Computed values

DFT (PBEsol) gives Fr2LuAgBr6 [Fm-3m, cubic] (-0.75% uniaxial strain along [110]) a strain energy per atom of 0.157 meV atom⁻¹ and a uniaxial stress (+ tensile, − compressive) of -0.202 GPa.
r2SCAN0 predicts that MnSbO2I [P2_1/m, monoclinic] (remark: not the ground state) has a calculated energy band gap of 3.79 eV.
DFT (PBEsol) gives Lu3S4 [C2/m, monoclinic] a formation energy from the elements of -2.08 eV/atom.
rVV10 gives Y2N [R-3m] an electronic DOS in a window of about ±0.2 eV centered on the Fermi energy of 0.731 states/eV per atom and an average Fermi velocity of 3.148 10⁵ m/s.
HSE06+D3(BJ) gives Ga7AlSe8 [P3m1] a formation energy from the elements of -0.69 eV/atom.
r2SCAN meta-GGA gives W5Nb3 [Pm, monoclinic] a formation energy from the elements of 0.13 eV/atom.
DFT (PBEsol) predicts that CaZn5O6 [C222, orthorhombic] has a hole effective mass mh* harmonically averaged over directions of 0.929 m_e, a G_VRH of 32.01 GPa, a Young's modulus (Voigt–Reuss–Hill average) of 88.78 GPa, a VRH Poisson's ratio of 0.387 and a longitudinal wave velocity of the polycrystalline aggregate of 5.819 km s⁻¹.
DFT (PBEsol) gives BaAl2Se4 [Ama2, orthorhombic] (remark: without LO-TO splitting) a highest phonon wavenumber at q = 0 (without LO–TO splitting) of 388 1/cm.